Calculated properties

double perovskite Sr2CrMoO6 (No. 225), transition: Curie / PBE force theorem, Monte Carlo / Curie temperature by the force theorem 525 K; vs lab value: Curie temperature = 473 K (B-site ordered perovskite)
Fe3Co4Ga (Im-3m), transition: Curie / PBE force theorem, Monte Carlo / Curie temperature by the force theorem 1385 K
Fe3Pt (No. 223), transition: Curie / PBE force theorem, Monte Carlo / Curie temperature by the force theorem 1394 K; vs lab value: Fe3Pt (phase not stated): Curie temperature = 80 °C, or 353 K (Invar alloy, 75Fe-25Pt, cubic)
L21 TiMnCo2, transition: Curie / PBE force theorem, Monte Carlo / Curie temperature by the force theorem 967 K
MnCo2B (No. 62), transition: Curie / PBE force theorem, Monte Carlo / Curie temperature by the force theorem 852 K
LiMn3Fe2S6 (C2), transition: Curie / PBE force theorem, Monte Carlo / Curie temperature by the force theorem 524 K
FeCoSi (P-3m1), transition: Curie / PBE force theorem, Monte Carlo / Curie temperature by the force theorem 779 K